crystal	symmetry	system	theory	remark	dissociative chemisorption energy of O2 with fragments on neighbouring sites at the RPBE level [eV]
(0001)-oriented SrCuBi surface	P6_3/mmc, hexagonal	-	RPBE	on (0001), next to Bi, Cu and Sr	-4.65
MgAg6Zn6	R-3	(21-31) surface	RPBE	on (21−31), next to Mg and Zn	-5.04